DFT results

Crystal, Symmetry, Case, Theory, me* [mₑ]
rhombohedral CaCl6Li2Pb, R3, "[0001] axis strained by +3%, remaining dimensions unchanged", r2SCAN-L, 1.26